DFT results

Task: estimate the RPBE//rev-vdW-DF2 result for atomic hydrogen adsorbed on the Ru(0001) surface with 1.9 preadsorbed acetylacetonate ligands per nm² (1.59 nm² cell, acac: acetylacetonate) (remark: the same calculation in rev-vdW-DF2 missed its lab check on clean surfaces; the clean surface's cell may differ in width).
Answer: shift in adsorption energy vs. the clean surface (positive if weaker) 0.12 eV

Task: estimate the HSE06-D3(BJ)//r2SCAN+rVV10 with a CCSD(T) cluster correction result for the etch step (*O)3SiH + HF(g) + H2O(g) → (*O)3SiF + H2(g) + H2O(g) (HF replacing H, with H2O as the proton's relay) on α-cristobalite SiO2(101) with 4.9 Si-H per nm² (1.63 nm² cell) (remark: r2SCAN+rVV10 missed its lab check on barriers).
Answer: activation energy E_a with respect to the adsorbed reactant state 1.50 eV, ΔE_TS vs. isolated reactants 0.83 eV and transition-state energy relative to the adsorbed products 2.50 eV